## rhombohedral SrHgO2 (R-3m, rhombohedral)
r2SCAN results
magnetic moment per atom: 0.00 μB/atom